First-principles data

1. the transition state of the gas-phase protolysis Rh(acac)(cod) + HCOOH → Rh(HCOO)(cod) + Hacac, singlet path; Hacac: acetylacetone (enol), acac: acetylacetonate, cod: 1,5-cyclooctadiene: ωB97X-D3(BJ) magnitude of the imaginary wavenumber 715 cm^-1, sum of Hirshfeld charges on the atoms of the first reactant 0.10 e
2. ligand-exchange intermediate for MoF5(g) + Al(CH3)2Cl(g) → MoClF4(g) + Al(CH3)2F(g), doublet, with both the old and the new bonds: ωB97X-V Al–F distance (bond formed in the reaction) 1.83 angstrom, MBO(Al–F) for the bond formed during the reaction 0.54
3. vapor-phase conversion of IrCl(CO)2 into IrHCl2(CO)2 via HCl oxidative addition: transition-state theory with Eckart tunneling on PW6B95-D3(BJ)//ωB97X-D3(BJ) (remark: the same calculation in ωB97M-V missed its lab check on rates; overstated, as the saddle lies below the reactants; may be far slower at low pressure) log10 k at 100 °C (high-pressure limit, k in cm³ molecule⁻¹ s⁻¹) -10.6, log10 k at 200 °C (high-pressure limit, k in cm³ molecule⁻¹ s⁻¹) -11.2, log10 k at 300 °C (high-pressure limit, k in cm³ molecule⁻¹ s⁻¹) -11.5, log10 k at 400 °C (high-pressure limit, k in cm³ molecule⁻¹ s⁻¹) -11.7
4. Ti5Si3 in P63/mcm, Ti vacancy, site of multiplicity 6 and symmetry m2m: r²SCAN + dilute-defect thermodynamics (remark: this method missed its lab check on diffusion in compounds; uses lower magnetic states in which it wasn't relaxed) effective formation energy at 300 °C in the stoichiometric crystal 3.48 eV, effective formation energy at 300 °C with 0.2 at.% excess Si 2.51 eV, effective formation energy at 300 °C with 0.2 at.% excess Ti 4.08 eV
5. the reaction Al(N(CH3)2)2F* → Al(N(CH3)2)2* + F* on Al-terminated Al3Ta(110): optB88-vdW//rev-vdW-DF2 (remark: the same calculation in rev-vdW-DF2 missed its lab check; the top lies below the separated reactants or products) intrinsic activation energy of the surface step, from the adsorbed reactant 0.80 eV, ETS relative to the gas-phase reactant -2.31 eV
6. low-density amorphous InGaZnO4 (4.75 g/cm³), Ga atom (bonded to 5 O; 3.59 Å from the defect) at an O vacancy holding one H (charge +1; as H on metal; the missing O was bonded to 1 Ga and 3 Zn; nearest metals Ga at 1.7 Å, Zn at 2.0 Å, Zn at 2.3 Å, Zn at 2.6 Å and Ga at 3.8 Å): r2SCAN meta-GGA (remark: such values missed their lab check; a learned potential made the glass) ⁷¹Ga quadrupole coupling C_Q (eQV_zz/h) -10.6 MHz, electric field gradient asymmetry parameter 0.68
7. tetragonal LaIrIn5 in P4/mmm, tetragonal, r²SCAN geometry: LAK G/A (ballistic) across (001) 0.309 ×10¹⁵ S/m², G/A (ballistic) across (100) 0.405 ×10¹⁵ S/m², G/A (ballistic) across (110) 0.443 ×10¹⁵ S/m², G/A (ballistic) across (101) 0.398 ×10¹⁵ S/m², G/A (ballistic) across (111) 0.427 ×10¹⁵ S/m²
8. hydroxyl-covered monoclinic HfO2(-111) with OH densities of 2.3 nm⁻² (terminal) and 2.3 nm⁻² (bridging), N atom (in C6H18HfN3O3; bonded to 2 C and Hf) of the adsorbed product of the step O-Hf(NMe2)3* + O3 → O-Hf(NMe2)2(NMeCH2-OOOH)* (earlier: Hf(NMe2)4 binds at O-H and loses NMe2 as HNMe2), 0.76 nm⁻² coverage: r²SCAN+rVV10 (remark: the product may have lower forms) r(N-C) 1.45 angstrom, r(N-Hf) 2.05 angstrom, z − z(top heavy atom of the adsorbate-free surface) 2.8 angstrom
9. adsorbed indium cluster of 4 atoms on the clean Ti-terminated TiN(111) surface, minimum-energy surface-parallel geometry: DFT (PBEsol) (remark: includes a change of the slab's own moment; the slab's magnetism may be an artefact) smallest In-In separation within the cluster 2.94 angstrom, d_min to surface Ti 2.79 angstrom, overall charge state of the cluster from Bader charge analysis -1.58 e, net Hirshfeld spin moment of the cluster 0.0 μB, adhesion energy relative to the free cluster frozen in its supported geometry (positive = bound) 9.77 eV
10. Si(100)-2×1 fully covered by H–Si–Si–OH dimers with the same orientation along the row, HfCl4 adsorbed, 1.18 nm² periodic slab, gas held at 10 Pa: transition-state theory on rev-vdW-DF2//r²SCAN+rVV10 (remark: not checked against measurements) log10 of the equilibrium fractional coverage by the intact molecule at 250 °C, ignoring reactions -4.4
11. reaction Ru(CH2CHCHCH2)(PhEt)* → Ru(CH2CHCCH2)(PhEt)* + H* on Ru(10-15), PhEt: ethylbenzene: r²SCAN+rVV10//rev-vdW-DF2 (remark: the same calculation in rev-vdW-DF2 missed its lab check) intrinsic activation energy of the surface step, from the adsorbed reactant 0.69 eV, ETS relative to the gas-phase reactant -4.38 eV
12. SiH2Br2 on the hydroxylated (0001) face of alpha-phase Al2O3 bearing 15.3 bridging OH nm⁻², undissociated, 0.73 molecules/nm²: r²SCAN+rVV10 shortest bond from adsorbate Si to surface O 1.75 angstrom, d_min(H···Br) for O-H···Br hydrogen bonds donated by the surface 2.31 angstrom, largest Br-Si bond length change, adsorbed minus free molecule 0.276 angstrom, largest Si-H bond length change, adsorbed minus free molecule -0.005 angstrom
13. the reactant complex of the gas-phase insertion MoCl5 + SiF2 → Mo(SiClF2)Cl4, doublet: ωB97M-V//ωB97X-D3(BJ) (remark: not checked against measurements) ΔH_298 with respect to the isolated reactants -25.7 kJ mol⁻¹
14. amorphous MoO3 with 4.1 OH per nm² (a model of molybdenum's native oxide), reaction BuSH → SBu* + H* (by S-H scission; BuSH = butanethiol), 1.46 nm² cell: optB88-vdW//r²SCAN+rVV10 (remark: r2SCAN+rVV10 missed its lab check on barriers; from a constrained structure, not a true saddle; one patch of a glass that a learned potential made) ΔE‡ (from the adsorbed state) 1.28 eV, transition-state energy relative to the separated reactants 0.25 eV
15. hexagonal La2O3 in P-3m1, trigonal, lanthanum-site vacancy (V_La), spin-polarized, total moment 1 μB at charge state 0 and 0 μB at charge state -1, not the lowest-energy structure but a metastable one at charge state 0: HSE06 hybrid DFT (remark: the same atoms are lower as another defect; the host also self-traps holes; such energies were too low in their lab check) vertical hole photoionization energy of the defect in charge state 0 1.87 eV
16. electron-impact dissociative attachment of ReOCl2 gas forming ReCl2 and O⁻: ωB97M-V//ωB97X-D3(BJ) (remark: not checked against measurements) thermochemical threshold at 0 K 4.98 eV
17. gas-phase reaction Si(CH3)3(N(CH3)2) + HOSiH2OSiH2OH → Si(CH3)3(OSiH2OSiH2OH) + HN(CH3)2, second reactant: a molecular model of a pair of neighbouring silanols; surface modeled: silica: transition-state theory with Eckart tunneling on ωB97M-V//ωB97X-D3(BJ) (remark: not checked against measurements; a proton relay through the neighboring OH wasn't searched, and can be far lower; part of the path wasn't followed, so the barrier may be higher) log10(k∞/k_coll) at 100 °C -11.4, log10(k∞/k_coll) at 200 °C -10.8, log10(k∞/k_coll) at 300 °C -10.3, log10(k∞/k_coll) at 400 °C -10.0
18. elementary step SiHN(CH3)2* + * → SiN(CH3)2* + H* on tetragonal MoSi2(112) with Si termination: harmonic transition-state theory on rev-vdW-DF2 (remark: this method missed its lab check on barriers; the surface itself rearranges; a lower path, on which other bonds change too, may exist; the barrier may be too low, as DFT didn't follow the whole path) log10 of the forward rate constant in s⁻¹ at 200 °C 4.6, log10 of the forward rate constant in s⁻¹ at 300 °C 6.3, log10 of the forward rate constant in s⁻¹ at 400 °C 7.5
19. an isolated pair of neutral N and Sc atoms, lowest electronic state found, positive if the Sc end is positive: scalar-relativistic r²SCAN electric dipole moment at an internuclear distance of 0.35 Å 1.50 D, electric dipole moment at an internuclear distance of 0.4 Å 0.22 D, electric dipole moment at an internuclear distance of 0.45 Å -0.76 D, electric dipole moment at an internuclear distance of 0.6 Å -2.02 D, electric dipole moment at an internuclear distance of 0.7 Å -1.09 D, electric dipole moment at an internuclear distance of 0.8 Å -1.11 D
20. additional antimony atom in the amorphous Si3N4 matrix, total charge +2, EF halfway between the band edges, sample mean over cells with the metal at each cell's lowest-energy site: r2SCAN meta-GGA (remark: not checked against measurements; a learned potential made the glass; the guest binds to a flaw of the glass in some cells) solution energy relative to bulk Sb 4.29 eV, solution energy relative to a free Sb atom 1.75 eV
21. 4H-SiC, potassium dopant on a carbon site (K_C), lattice site of multiplicity 2 and Wyckoff letter b, bonded to 4 Si, bond lengths averaging 1.88 Å: HSE06 hybrid DFT (remark: a lower state may be missing; an unsure finite-size correction; the host's gap may be too narrow) (+5/+4) level relative to the valence band maximum 0.54 eV, (+5/+4) level's depth below the conduction band minimum 2.59 eV
22. rhombohedral YOF in R-3m, Zr on Y's site: r²SCAN with HSE06 band edges (remark: a charge may not be stable; a further charge may be stable; the carriers may be the host's own; this method missed its lab check) lowest stable charge state q -3 e
23. zinc-blende SiGe in F-43m, B on Ge's site next to a vacancy of Si, an ordered alloy, net spin 2 μB at charge -1 and 1 μB at charge -2: HSE06 hybrid DFT (remark: the spin is unsure; the pair isn't bound at some charges; such barriers missed their lab check, and real ones can be far lower) Marcus barrier for conduction-band electron capture by the -1 charge state 0.01 eV, ΔEb for h⁺ capture (Marcus), initial charge state -2 0.77 eV
24. Sc-substituted AlN in the rocksalt structure (Sc cation-site fraction 25%), zero stress, one Al36Sc12N48 special quasirandom structure (SQS): HSE06 on r²SCAN+rVV10 geometries (remark: not checked against measurements) valence-band maximum relative to that of the wurtzite phase, aligned at the anions 1.11 eV, conduction band minimum relative to that of the wurtzite phase, anion-aligned -0.76 eV